First-principles data

We ran r²SCAN on the (10-14) facet of magnesite (MgCO3) in R-3c, rhombohedral and found that its ionization energy is 7.10 eV.

We ran r2SCAN+rVV10 on In3Te in R-3m and found that its magnetic moment is 0.00 μB per atom.

We ran derived from AMSET without the carriers' screening of phonons (r2SCAN's bands fitted to HSE06's, with spin-orbit coupling), and from the phonons' Boltzmann equation (r2SCAN+rVV10) on ordered GaSb0.5P0.5 in I-42d, tetragonal and found that its peak figure of merit with holes at 600 K for the lattice scaled from 300 K is 0.16.

We ran r2SCAN+rVV10 on ordered HgSe0.75S0.25 (230) in Pmn21, orthorhombic (remark: perhaps lowered by a distortion) and found that its surface energy is 0.25 J/m².